Crystal	Symmetry	Functional	Bulk modulus [GPa]
triclinic B46C13	P1	DFT (r2SCAN)	251
orthorhombic B20Li3Mo4Nb3	Immm	DFT (r2SCAN)	263
monoclinic IrNa2O6Sn	P21/c	DFT (r2SCAN)	142
cubic Co7NiSi16	Fm-3m	DFT (r2SCAN)	196